We ran PET-MAD-S 1.6 (machine-learned potential) on ZrNbO<sub>4</sub> in P-4m2 ((001)-plane biaxial strain: -1.5%) and found that its energy relative to the unstrained cell is 8.785 meV/atom and its mean in-plane stress, positive in tension is -8.778 GPa.
We ran DFT-PBEsol on Ge<sub>3</sub>Si in P-6m2 (+2% uniaxial deformation along [0001]) and found that its energy relative to the unstrained cell is 4.243 meV/atom and its uniaxial stress, positive in tension is 3.089 GPa.